kagome-staircase Mn₃V₂O₈
functional: PBEsol+DMFT at 600 K
magnetic-ion contribution to the states at the poorer edge of the DMFT gap (0 if there is no gap or a wide band sets it): 1 %